formula, symmetry, system, functional, remark, work function [eV], measured
Li2RhGa, F-43m, "(110) surface, 6.3 Å film", DFT-PBE, -, 3.69, -
Ge3C (11-20) surface, P3m1, 5.4 Å film, revPBE+D3(BJ), -, 4.55, -
LiCdSn (11-20) surface, P6_3/mmc, 9.6 Å film, DFT-PBE, -, 4.01, -
D019 Ti3In (0001) surface, -, 9.5 Å film, DFT-PBEsol, -, 4.33, -
CdZn3S4, Amm2, "(010) surface, 9.3 Å film", DFT-PBEsol, -, 4.88, -
Zn2Al5 (100) surface, C2/m, 14.1 Å film, DFT-PBE, -, 4.12, -
α′-Ag3In (111) surface, Pm-3m, 4.8 Å film, DFT (LDA), doubtful, 4.65, -
NbFe6Ge6 (10-11) surface, P6/mmm, 3.8 Å film, DFT-PBE, -, 4.54, -
HfMoP2, Imm2, "(010) surface, 6.8 Å film", DFT-PBEsol, -, 4.69, -
PtPdGe2 (100) surface, Pmn2_1, 7.4 Å film, DFT (r2SCAN), -, 4.70, -
Pt2GeSi, Pmn21, "(100) surface, 5.4 Å film", DFT-PBEsol, -, 4.83, -
SrPdZnSi2, I-4m2, "(100) surface, 4.3 Å film", DFT (LDA), -, 3.41, -
PtCoO2 delafossite (11-20) surface, -, 4.3 Å film, r2SCAN+rVV10, -, 4.84, -
α-ZrSi (010) surface, Pnma, 3.8 Å film, PW91, -, 3.87, -
D023 ZrAl3, I4/mmm, "(100) surface, 4.0 Å film", MS2, -, 3.97, "ZrAl3 (phase not stated): work function 3.31 eV (1400 K, approximate)"
Ni (110) surface, -, 8.6 Å film, DFT-PBEsol, -, 4.69, "work function 5.04 eV (fcc, single crystal, (110) face, photoemission)"
TiSi, -, "(010)-oriented film, about 8 Å thick, with Zr for the outermost Ti", DFT-PBEsol, -, 3.37, -
h-ZrRuP, P-62m, "(10-10) surface, 11.1 Å film", DFT (r2SCAN), -, 3.50, -
Ge2TeSSe2, -, free-standing 2D crystal, DFT (r2SCAN), -, 5.49, -
PtCu, P4mm, "(110) surface, 7.7 Å film", DFT-PBE, -, 5.23, -
Ta5Nb, P2/m, "(100) surface, 8.5 Å film", DFT (r2SCAN), -, 3.79, -
Zr2Ag, -, "(001)-oriented film, about 12 Å thick, with Hf for the outermost Zr", DFT (r2SCAN), -, 3.85, -
Ta4SeS, -, free-standing 2D crystal, DFT-PBE, doubtful, 3.64, -
C40 WSi2 (0001) surface, -, 8.8 Å film, DFT (r2SCAN), doubtful, 4.19, WSi2 (I4/mmm): work function 4.7 eV (300 K)